First-principles data

Calculations on the reaction Si-H* + Y(MeCp)3 → Si-Y(MeCp)2* + MeCpH (ligand exchange on a hydrogen-ended surface) on Si(100)-(2×1), with one H on each dimer atom (1.18 nm² cell) with rev-vdW-DF2//r2SCAN+rVV10 (remark: not checked against measurements) yield an activation energy from the adsorbed state of 0.97 eV, an ETS relative to the separated reactants of 0.33 eV, a reverse barrier from the adsorbed products of 0.01 eV and an overall barrier height including desorption, max(Ej − Ei) over all states i and later states j of 1.37 eV.

Calculations on the ligand transfer F* + AlCl(CH3)2 → Cl* + AlF(CH3)2, which hands Cl to a top Pb atom (originally bonded to 7 F) on (111) crystal plane of beta-phase PbF₂, as a surface (1.35 nm² cell) with rev-vdW-DF2//r2SCAN+rVV10 (remark: r2SCAN+rVV10 missed its lab check on barriers; may include a rearrangement of the surface; no saddle was found; the barrier may be largely the molecule's release from another site) yield an activation energy from the adsorbed state of 1.40 eV.

Calculations on the ligand transfer O* + SiF4 → O-SiF3* + F*, which hands F to a top Si atom (originally bonded to 4 O) on amorphous SiO₂ bearing 1.4 free OH groups per nm² (1.45 nm² cell) with ωB97M-V//r2SCAN+rVV10 (remark: not checked against measurements; one patch of a glass that a learned potential made; the site is in a strained three-membered ring; the surface is metastable, as it has a lower form) yield an activation energy from the adsorbed state of 0.98 eV, a TS energy relative to separated reactants of 0.48 eV, an activation barrier in the reverse direction of 2.33 eV and an overall barrier (largest rise from any state to a later one) of 0.98 eV.

Calculations on the reaction N2H4(g) + H* → N2H3* + H2(g) (exchange with a surface group; the molecule's H atom bonds to the surface group's H atom, and the rest of the molecule stays on the surface) at a surface Al atom on otherwise clean AlN(11-20) (1.07 nm² cell) with rev-vdW-DF2//r2SCAN+rVV10 (remark: not checked against measurements; the barrier may be largely the molecule's release from another site) yield an activation energy from the adsorbed state of 1.35 eV, an ETS relative to the separated reactants of -1.00 eV and a reverse activation energy from an intermediate of 0.68 eV.

Calculations on the reaction O-H* + TiCl4 → O-TiCl3* + HCl (first ligand exchange) on GaAs(110) surface terminated by one OH per top-layer Ga and one H per top-layer As (1.35 nm² cell) with ωB97M-V//r2SCAN+rVV10 (remark: r2SCAN+rVV10 missed its lab check on barriers; a lower path may exist) yield an activation energy from the adsorbed state of 0.75 eV, a transition state energy with respect to the isolated reactants of -0.47 eV, a reverse barrier from the adsorbed products of 0.61 eV and an energetic span δE, max(Ej − Ei) with state j after state i, desorption included of 0.75 eV.

Calculations on the reaction Al(CH3)2* → AlCH3* + CH3* (decomposition of an adsorbed fragment; the group's CH3 moves to a surface Ge atom that is three or more bonds from its site, and its Al atom bonds to a surface Ge atom that is two bonds from its site) at the two atoms of one dimer (Ge-Al(CH3)2 and Ge-CH3) on Ge(001)-(2×1), bare except at the reaction site (2.56 nm² cell) with HSE06-D3(BJ)//r2SCAN+rVV10 (remark: r2SCAN+rVV10 missed its lab check on barriers; a state with two lone dangling bonds may have a lower, spin-polarized form) yield a ΔE‡ of 0.61 eV and a ΔE‡_rev of 0.67 eV.

With rev-vdW-DF2//r2SCAN+rVV10, we obtain for the reaction AsH2C(CH3)3(g) + Cl* → AsHC(CH3)3* + HCl(g) (exchange with a surface group; the molecule's H atom bonds to the surface group's Cl atom, and the rest of the molecule stays on the surface) at a surface In atom on InP (110) surface, otherwise clean (a neighbouring P bears H, 1.47 nm² cell) (remark: not checked against measurements; no saddle was found) an activation energy from the adsorbed state of 1.51 eV.

Calculations on the etch step *Pd + *Br → PdBr(g) (the Pd is an adatom, and takes Br from the terrace) on Pd(111) with 1.0 Br per nm² on its terrace (1.05 nm² cell) with rev-vdW-DF2//r2SCAN+rVV10 (remark: not checked against measurements; a higher saddle may lie on the way; its electronic state is in doubt) yield a kinetic barrier of 0.14 eV and a reverse barrier from the adsorbed products of 0.12 eV.

With RPBE//r2SCAN+rVV10, we obtain for the reaction O-WF5* + H2O → O-WF4(OH)* + HF (co-reactant's ligand exchange; following O-H* + WF6 → O-WF5* + HF; the grafted W is bonded to one O of the surface) on α-Al₂O₃(0001) bearing 15.3 bridging OH per nm² (hydroxylated) (1.37 nm² cell) (remark: r2SCAN+rVV10 missed its lab check on barriers) an activation energy from the adsorbed state of 1.14 eV and an ETS relative to the separated reactants of 0.86 eV.

Calculations on the etch step (*Ge)(*Si)SiCl2 + HCl(g) → (*Ge)SiCl3 + *SiH (HCl breaking the Si-Si back bond; once the site has reacted with 1 HCl) on Si0.5Ge0.5(100)-(2×1), with one Cl on each dimer atom (1.22 nm² cell) with r2SCAN+rVV10 (remark: this method missed its lab check on barriers; includes the strain of a crowded layer; one random arrangement of the alloy; other bonds change too) yield an activation energy from the adsorbed state of 1.67 eV, a barrier height relative to the separated reactants of 1.49 eV, a backward activation energy Ea,b of 2.28 eV and an overall energy barrier (largest rise from any state to a later one) of 1.67 eV.

Calculations on the reaction NH3(g) + CH3* → NH2* + CH4(g) (exchange with a surface group; the molecule's H atom bonds to the surface group's C atom, and the rest of the molecule stays on the surface) at a surface Ga atom on otherwise bare GaN(10-10) with its in-plane lattice constants changed by −1.5% (a neighbouring N bears H, 1.28 nm² cell) with rev-vdW-DF2//r2SCAN+rVV10 (remark: not checked against measurements; a higher saddle may lie on the way; the barrier may be largely the molecule's release from another site; the saddle covers only a later part of the step) yield an activation energy from the adsorbed state of 1.46 eV and a transition state energy with respect to the isolated reactants of -0.10 eV.

With RPBE//r2SCAN+rVV10, we obtain for the reaction N-AlMeCl* + N2H4 → N-AlCl(NHNH2)* + CH4 (co-reactant's ligand exchange; following N-H* + AlMe2Cl → N-AlMeCl* + CH4; the grafted Al is bonded to one N and two NH2 of the surface) on β-Si3N4(0001) with 6.0 NH2 and 6.0 NH per nm² (1.50 nm² cell) (remark: r2SCAN+rVV10 missed its lab check on barriers) an activation energy from the adsorbed state of 1.54 eV, an ETS relative to the separated reactants of 1.45 eV and a reverse barrier from the adsorbed products of 1.95 eV.